First-principles data

Q: What does DFT (r2SCAN) give for an O atom (bonded to 1 In, 1 Ga and 2 Zn; to 1 Ga and 2 Zn without the defect; 2.83 Å from the defect) at interstitial H (charge -1; as H on metal; nearest metals In at 1.8 Å, Zn at 2.0 Å, In at 2.2 Å, In at 2.7 Å and Zn at 2.8 Å) in InGaZnO₄ in the amorphous state (remark: not checked against measurements; a learned potential made the glass; usually not the lowest form at this charge; without the cell's charged background, about 0.2 eV higher per unit of positive charge; with the core hole its sign may differ)?
A: The initial-state contribution to the O 1s binding energy shift from the average over O atoms in the defect-free film is -0.26 eV and the defect-induced initial-state shift in the O 1s binding energy of the same atom is -0.11 eV.

Task: estimate the DFT (r2SCAN) result for an O atom (bonded to 2 Ga and 1 Zn; 3.09 Å from the defect) at an O vacancy holding one H (charge +1; as H on metal; the missing O was bonded to 3 Ga; nearest metals Ga at 1.8 Å, Ga at 2.0 Å, Ga at 2.0 Å, Zn at 3.2 Å and Ga at 3.4 Å) in non-crystalline Ga-Zn oxide of metal composition Ga:Zn = 5:1 (remark: not checked against measurements; a learned potential made the glass; includes a lasting rearrangement of the glass; without the cell's charged background, about 0.2 eV higher per unit of positive charge; with the core hole its sign may differ).
Answer: initial-state contribution to the O 1s binding energy shift from the average over O atoms in the defect-free film -0.60 eV and defect-induced initial-state shift in the O 1s binding energy of the same atom -0.42 eV

Q: What does DFT (r2SCAN) give for an O atom (bonded to 3 In and 1 Ga; 3.66 Å from the defect) at an O vacancy holding two H (charge +2; as one H on metal and a hydroxyl; the missing O was bonded to 2 In, 1 Ga and 1 Zn; nearest metals Zn at 1.9 Å, In at 2.2 Å, Ga at 2.4 Å, In at 2.6 Å and Zn at 3.2 Å) in a-InGaZnO (In:Ga:Zn = 2:1:2) (remark: not checked against measurements; a learned potential made the glass; without the cell's charged background, about 0.2 eV higher per unit of positive charge; with the core hole its sign may differ)?
A: The initial-state contribution to the O 1s binding energy shift from the average over O atoms in the defect-free film is 0.18 eV and the defect-induced initial-state shift in the O 1s binding energy of the same atom is 0.00 eV.

Q: What does DFT (r2SCAN) give for an O atom (bonded to 1 Ga and 2 Zn; to 1 In, 1 Ga and 1 Zn without the defect; 3.86 Å from the defect) at interstitial H (charge -1; as a hydroxyl; nearest metals In at 2.5 Å, In at 2.6 Å, In at 2.6 Å, Ga at 2.9 Å and In at 3.0 Å) in a-InGaZnO (In:Ga:Zn = 1:2:1) (remark: not checked against measurements; a learned potential made the glass; it may ionize in a larger cell; metals trap two of the electrons, and in HSE06 such forms are almost never as stable as charge +1; includes a lasting rearrangement of the glass; without the cell's charged background, about 0.2 eV higher per unit of positive charge; with the core hole its sign may differ)?
A: The initial-state contribution to the O 1s binding energy shift from the average over O atoms in the defect-free film is -0.74 eV and the defect-induced initial-state shift in the O 1s binding energy of the same atom is -0.20 eV.

Q: What does DFT (r2SCAN) give for an O atom (bonded to 1 In and 2 Ga; 3.28 Å from the defect) at an O vacancy (charge 0; the missing O was bonded to 3 Ga; nearest metals Ga at 1.4 Å, Ga at 1.5 Å, Ga at 2.3 Å, Ga at 2.7 Å and Ga at 3.4 Å) in non-crystalline In-Ga oxide of metal composition In:Ga = 1:5 (remark: not checked against measurements; a learned potential made the glass; includes a lasting rearrangement of the glass; with the core hole its sign may differ)?
A: The initial-state contribution to the O 1s binding energy shift from the average over O atoms in the defect-free film is 0.33 eV and the defect-induced initial-state shift in the O 1s binding energy of the same atom is -0.24 eV.

Task: estimate the DFT (r2SCAN) result for an O atom (bonded to 2 In and 1 Zn; 2.48 Å from the defect) at interstitial H (charge -1; as a hydroxyl; nearest metals Ga at 2.4 Å, In at 2.6 Å, Zn at 2.7 Å, In at 2.7 Å and In at 2.9 Å) in amorphous In-Ga-Zn oxide (In:Ga:Zn = 3:1:2) (remark: not checked against measurements; a learned potential made the glass; metals trap two of the electrons, and in HSE06 such forms are almost never as stable as charge +1; includes a lasting rearrangement of the glass; without the cell's charged background, about 0.2 eV higher per unit of positive charge; with the core hole its sign may differ).
Answer: initial-state contribution to the O 1s binding energy shift from the average over O atoms in the defect-free film -0.32 eV and defect-induced initial-state shift in the O 1s binding energy of the same atom 0.00 eV

Q: What does DFT (r2SCAN) give for an O atom (bonded to 2 In and 2 Zn; 3.40 Å from the defect) at interstitial H (charge -1; as H on metal; nearest metals Zn at 1.6 Å, In at 2.1 Å, In at 2.3 Å, Zn at 2.6 Å and Zn at 3.1 Å) in non-crystalline In-Zn oxide of metal composition In:Zn = 1:1 (remark: not checked against measurements; a learned potential made the glass; usually not the lowest form at this charge; includes a lasting rearrangement of the glass; without the cell's charged background, about 0.2 eV higher per unit of positive charge; with the core hole its sign may differ)?
A: The initial-state contribution to the O 1s binding energy shift from the average over O atoms in the defect-free film is 0.49 eV and the defect-induced initial-state shift in the O 1s binding energy of the same atom is 0.19 eV.

Q: What does DFT (r2SCAN) give for an O atom (bonded to 1 In, 1 Ga and 1 Zn; 3.24 Å from the defect) at an O vacancy holding one H (charge -1; as H on metal; the missing O was bonded to 1 In, 1 Ga and 1 Zn; nearest metals Zn at 1.8 Å, In at 1.8 Å, In at 2.8 Å, In at 2.9 Å and Ga at 3.1 Å) in a-InGaZnO (In:Ga:Zn = 4:2:3) (remark: not checked against measurements; a learned potential made the glass; metals trap two of the electrons, and in HSE06 such forms are almost never as stable as charge +1; without the cell's charged background, about 0.2 eV higher per unit of positive charge; with the core hole its sign may differ)?
A: The initial-state contribution to the O 1s binding energy shift from the average over O atoms in the defect-free film is 0.02 eV and the defect-induced initial-state shift in the O 1s binding energy of the same atom is 0.30 eV.

Q: What does DFT (r2SCAN) give for an O atom (bonded to 2 In and 2 Zn; 2.65 Å from the defect) at an O vacancy holding two H (charge +2; as one H on metal and a hydroxyl; the missing O was bonded to 3 In and 1 Zn; nearest metals Zn at 1.9 Å, In at 2.1 Å, In at 2.2 Å, In at 2.4 Å and In at 3.6 Å) in amorphous In-Ga-Zn oxide (In:Ga:Zn = 4:1:1) (remark: not checked against measurements; a learned potential made the glass; without the cell's charged background, about 0.2 eV higher per unit of positive charge; with the core hole its sign may differ)?
A: The initial-state contribution to the O 1s binding energy shift from the average over O atoms in the defect-free film is -0.49 eV and the defect-induced initial-state shift in the O 1s binding energy of the same atom is -0.05 eV.

Task: estimate the DFT (r2SCAN) result for an O atom (bonded to 1 In, 1 Ga and 1 Zn; 2.92 Å from the defect) at an O vacancy (charge 0; the missing O was bonded to 3 In; nearest metals In at 1.7 Å, In at 2.0 Å, In at 2.6 Å, Zn at 3.3 Å and In at 3.6 Å) in amorphous In-Ga-Zn oxide (In:Ga:Zn = 3:1:1) (remark: not checked against measurements; a learned potential made the glass; with the core hole its sign may differ).
Answer: initial-state contribution to the O 1s binding energy shift from the average over O atoms in the defect-free film -0.79 eV and defect-induced initial-state shift in the O 1s binding energy of the same atom 0.00 eV

Task: estimate the DFT (r2SCAN) result for an O atom (bonded to 1 In, 1 Ga and 2 Zn; 3.59 Å from the defect) at an O vacancy holding two H (charge 0; as two H on metals; the missing O was bonded to 1 In, 1 Ga and 2 Zn; nearest metals Ga at 1.8 Å, Zn at 1.8 Å, Zn at 2.5 Å, In at 2.9 Å and Zn at 3.5 Å) in a-InGaZnO (In:Ga:Zn = 1:3:6) (remark: not checked against measurements; a learned potential made the glass; includes a lasting rearrangement of the glass; with the core hole its sign may differ).
Answer: initial-state contribution to the O 1s binding energy shift from the average over O atoms in the defect-free film 0.09 eV and defect-induced initial-state shift in the O 1s binding energy of the same atom -0.13 eV

Task: estimate the DFT (r2SCAN) result for an O atom (bonded to 1 In and 2 Zn; 3.58 Å from the defect) at an O vacancy (charge 0; the missing O was bonded to 2 Ga and 1 Zn; nearest metals Ga at 1.6 Å, Ga at 1.6 Å, Zn at 2.4 Å, Zn at 3.2 Å and Zn at 3.6 Å) in a-InGaZnO (In:Ga:Zn = 1:1:2) (remark: not checked against measurements; a learned potential made the glass; with the core hole its sign may differ).
Answer: initial-state contribution to the O 1s binding energy shift from the average over O atoms in the defect-free film -0.10 eV and defect-induced initial-state shift in the O 1s binding energy of the same atom 0.02 eV

Task: estimate the DFT (r2SCAN) result for an O atom (bonded to 2 In and 2 Zn; 3.56 Å from the defect) at an O vacancy (charge +2; the missing O was bonded to 3 In and 1 Zn; nearest metals In at 2.3 Å, In at 2.7 Å, Zn at 2.7 Å, In at 2.8 Å and In at 3.4 Å) in a-InGaZnO (In:Ga:Zn = 5:1:3) (remark: not checked against measurements; a learned potential made the glass; includes a lasting rearrangement of the glass; without the cell's charged background, about 0.2 eV higher per unit of positive charge; with the core hole its sign may differ).
Answer: initial-state contribution to the O 1s binding energy shift from the average over O atoms in the defect-free film -0.01 eV and defect-induced initial-state shift in the O 1s binding energy of the same atom -0.33 eV

Task: estimate the DFT (r2SCAN) result for an O atom (bonded to 4 In; 3.34 Å from the defect) at an O vacancy (charge 0; the missing O was bonded to 3 In; nearest metals In at 1.9 Å, In at 2.0 Å, In at 2.3 Å, In at 3.5 Å and In at 3.8 Å) in a-InGaZnO (In:Ga:Zn = 10:1:1) (remark: not checked against measurements; a learned potential made the glass; it may ionize in a larger cell; with the core hole its sign may differ).
Answer: initial-state contribution to the O 1s binding energy shift from the average over O atoms in the defect-free film -0.11 eV and defect-induced initial-state shift in the O 1s binding energy of the same atom 0.18 eV

Q: What does DFT (r2SCAN) give for an O atom (bonded to 3 Ga; 3.14 Å from the defect) at an O vacancy (charge 0; the missing O was bonded to 3 Ga; nearest metals Ga at 1.5 Å, Ga at 1.7 Å, Ga at 2.2 Å, Ga at 3.3 Å and Ga at 3.5 Å) in amorphous Ga2O3 (remark: not checked against measurements; a learned potential made the glass; with the core hole its sign may differ)?
A: The initial-state contribution to the O 1s binding energy shift from the average over O atoms in the defect-free film is 0.03 eV and the defect-induced initial-state shift in the O 1s binding energy of the same atom is -0.04 eV.

Q: What does DFT (r2SCAN) give for an O atom (bonded to 2 In and 2 Ga; 3.15 Å from the defect) at interstitial H (charge -1; as H on metal; nearest metals Zn at 1.6 Å, In at 1.9 Å, In at 3.0 Å, Zn at 3.3 Å and Zn at 3.3 Å) in a-InGaZnO (In:Ga:Zn = 2:2:1) (remark: not checked against measurements; a learned potential made the glass; usually not the lowest form at this charge; includes a lasting rearrangement of the glass; without the cell's charged background, about 0.2 eV higher per unit of positive charge; with the core hole its sign may differ)?
A: The initial-state contribution to the O 1s binding energy shift from the average over O atoms in the defect-free film is -0.08 eV and the defect-induced initial-state shift in the O 1s binding energy of the same atom is 0.12 eV.

Q: What does DFT (r2SCAN) give for an O atom (neighbours Zn at 1.92 Å (which has 4 O), In at 2.03 Å (6 O), In at 2.13 Å (6 O); 3.4 Å from the defect) at an O vacancy (charge 0; the missing O was bonded to 2 In and 2 Zn; nearest metals In at 1.3 Å, In at 1.8 Å, Zn at 2.3 Å, Zn at 2.7 Å and Ga at 3.5 Å) in amorphous In-Ga-Zn oxide (In:Ga:Zn = 2:1:1) (remark: not checked against measurements; a learned potential made the glass; includes a lasting rearrangement of the glass; with the core hole its sign may differ)?
A: The initial-state contribution to the O 1s binding energy shift from the average over O atoms in the defect-free film is -0.71 eV and the defect-induced initial-state shift in the O 1s binding energy of the same atom is -0.51 eV.

Q: What does DFT (r2SCAN) give for an O atom (bonded to 3 In and 1 Ga; 3.58 Å from the defect) at interstitial H (charge -1; as H on metal; nearest metals Ga at 1.7 Å, In at 2.0 Å, Ga at 2.7 Å, In at 3.3 Å and In at 3.3 Å) in non-crystalline In-Ga oxide of metal composition In:Ga = 1:1 (remark: not checked against measurements; a learned potential made the glass; usually not the lowest form at this charge; without the cell's charged background, about 0.2 eV higher per unit of positive charge; with the core hole its sign may differ)?
A: The initial-state contribution to the O 1s binding energy shift from the average over O atoms in the defect-free film is -0.08 eV and the defect-induced initial-state shift in the O 1s binding energy of the same atom is -0.06 eV.

Q: What does DFT (r2SCAN) give for an O atom (bonded to 4 Zn; 3.61 Å from the defect) at interstitial H (charge +1; as a hydroxyl; nearest metals Zn at 2.5 Å, Zn at 2.5 Å, Zn at 2.6 Å, Zn at 2.6 Å and Zn at 2.6 Å) in amorphous In-Zn oxide (In:Zn = 1:3) (remark: not checked against measurements; a learned potential made the glass; includes a lasting rearrangement of the glass; without the cell's charged background, about 0.2 eV higher per unit of positive charge; with the core hole its sign may differ)?
A: The initial-state contribution to the O 1s binding energy shift from the average over O atoms in the defect-free film is -0.37 eV and the defect-induced initial-state shift in the O 1s binding energy of the same atom is 0.01 eV.